DFT results

Q: What does r²SCAN give for Ag2PbSnS2Se2 in C2?
A: The heat of formation is -0.4 eV/atom.

Task: estimate the PBEsol result for Ga4Al3P4As3 in R3m.
Answer: volume per atom 21 Å3/atom

Task: estimate the PBEsol result for CdAlBiTe in R3m.
Answer: heat of formation -0.1 eV/atom

Q: What does HSE06 give for Ca2N2H in C2/c?
A: The mean density of states in a window of roughly ±0.4 eV centred on E_F is 0.176 states/eV per atom.

Q: What does MACE-MPA-0 (machine-learned potential) give for Ga2PSb in R3m (-1.2% isotropic strain within the (0001) plane)?
A: The strain-induced change in total energy is 2.647 meV atom⁻¹ and the ⟨σ_∥⟩ (tension positive) is -1.420 GPa.

Q: What does PBEsol give for Pt2InF8 in C2/m (+2% isotropic strain within the (010) plane)?
A: The mean density of states in a window of roughly ±0.4 eV centred on E_F is 0.253 states/eV per atom.

Task: estimate the r²SCAN result for Ba3Sr3SSe3Te2 in Cm.
Answer: crystal density 4.682 g/cm3, mean nearest-neighbour distance 3.215 Å, a-axis lattice constant 20.27 Å, cell parameter along the b axis 4.636 Å, c lattice constant 9.298 Å and lattice angle β of the conventional cell 103.3 °

Q: What does PET-MAD-S 1.6 (machine-learned potential) give for MgCd2Zn2Te5 in I-4m2?
A: The modulus of rigidity (Hill average) is 17.18 GPa, the Young's modulus (Voigt–Reuss–Hill average) is 45.20 GPa, the elastic modulus C11 is 68.31 GPa, the elastic modulus C12 is 19.53 GPa, the elastic modulus C13 is 33.42 GPa and the elastic modulus C33 is 57.37 GPa.

Task: estimate the PBEsol result for Hf2Ti2P in P-3m1.
Answer: heat of formation -0.3 eV/atom

Q: What does PBEsol give for HfV3C2N2 in Pmmm?
A: The heat of formation is -0.9 eV/atom.

Task: estimate the PBEsol result for LiAlI4 in I-4.
Answer: lowest optical phonon frequency at Γ (imaginary shown as negative) 28.44 cm-1

Q: What does GFN1-xTB (tight binding) give for In8PAs6Sb in R3m?
A: The volume per atom is 29 Å3/atom.